Computed values

Formula; Space group; Case; expt.; Functional; Remark; Result
In3AlP3As; Pmm2; Te substituting for As, 1 in 4; -; DFT-HSE06; -; "computed widest DOS gap near the Fermi level EF 1.304 eV; computed occupied-unoccupied gap 0.000 eV"
Ca2HgI4; R-3m; neutral Hg vacancy (VHg), 28-site supercell; -; DSH; -; "computed widest DOS gap near the Fermi level EF 4.880 eV; computed occupied-unoccupied gap 4.880 eV"
BaCF; C2/m; N atom occupying a C lattice site (NC), 1 out of 8; -; DFT-HSE06; -; "computed widest DOS gap near the Fermi level EF 3.845 eV; computed occupied-unoccupied gap 0.000 eV"
Zn7S4Se3; R3; As atom occupying a Se lattice site (AsSe), 1 out of 6; -; DFT-HSE06; -; "computed widest DOS gap near the Fermi level EF 2.240 eV; computed occupied-unoccupied gap 0.000 eV"
InNbO4; P2/c; -; -; LDA+U; -; "computed widest DOS gap near the Fermi level EF 3.171 eV; computed occupied-unoccupied gap 3.171 eV"
YInAlN3; P21; Ti atom occupying an Y lattice site (TiY), 1 out of 6; -; DFT-HSE06; -; "computed widest DOS gap near the Fermi level EF 2.938 eV; computed occupied-unoccupied gap 0.000 eV"
zinc-blende cadmium sulphide; F-43m; I atom occupying a S lattice site (IS), doped with 3.7% iodine; undoped CdS (sphalerite, F-43m): band gap = 2.42 eV (298 K); DFT-HSE06; -; "computed widest DOS gap near the Fermi level EF 2.015 eV; computed occupied-unoccupied gap 0.000 eV"
MgCdSTe; Pmm2; Sb atom occupying a Te lattice site (SbTe), 1 out of 8; -; DFT-HSE06; doubtful; computed widest DOS gap near the Fermi level EF 0.817 eV
InAl4P4As; R3m; neutral In vacancy (VIn), 40-site supercell; -; HISS; -; "computed widest DOS gap near the Fermi level EF 0.959 eV; computed occupied-unoccupied gap 0.000 eV"
Mg3N2; Ia-3; -; band gap = 2.8 eV (anti-bixbyite); RS-DDH; -; "computed widest DOS gap near the Fermi level EF 3.148 eV; computed occupied-unoccupied gap 3.148 eV"
MgAl2Se4; P-42m; neutral Se-on-Mg antisite defect (SeMg), 28-site supercell; -; DFT-HSE06; -; "computed widest DOS gap near the Fermi level EF 2.111 eV; computed occupied-unoccupied gap 2.111 eV"
YSc6GaN8; Pmm2; neutral Sc vacancy (site 3 of 6), 32-atom cell; -; HISS; -; "computed widest DOS gap near the Fermi level EF 0.765 eV; computed occupied-unoccupied gap 0.000 eV; max. atomic spin moment ms 0.577 μB"